Calculated properties

We ran r2SCAN on diffusion of the interstitial H along the Σ3 (111)[1-10] symmetric tilt grain boundary in fluorite NiSi2 (remark: not checked against measurements) and found that its ΔE_seg (reference: same defect in bulk NiSi2, negative = segregation favored) is -1.58 eV.

We ran r2SCAN on diffusion of the Si vacancy along the coincidence interface of Si-terminated NiSi2(111) with N-terminated TiN(111) (matched at 7:12 surface cells, rotated by 10.9°, TiN strained by -2.8% and -2.8%) (remark: this method missed its lab check; an idealized interface) and found that its ΔE_seg (reference: same defect in bulk NiSi2, negative = segregation favored) is 0.02 eV.

When diffusion of the Si vacancy along the coincidence interface of Si-terminated NiSi2(111) with Ta-terminated WC-type TaN(0001) (matched at 7:12 surface cells, rotated by 10.9°, TaN strained by -1% and -1%) is calculated with RPBE (remark: the same calculation in r2SCAN missed its lab check; an idealized interface), the ΔE_seg (reference: same defect in bulk NiSi2, negative = segregation favored) is -0.02 eV.